With r²SCAN+rVV10, we obtain for a cell of 16 MgO formula units in the NaCl structure with 4 Be substituting for Mg (one quasi-random cell, (001) film clamped to the lattice of VN, space group P1, pseudocubic axes a ≤ b) (remark: this method missed its lab check; the film keeps a shear from its dopants' order; r2SCAN+rVV10 missed a lab check of how strain shifts anatase's soft mode) a soft-mode frequency (E ∥ b) of 510 cm^-1 and a ratio of the soft-mode dielectric strength to the ionic permittivity along a of 0.13.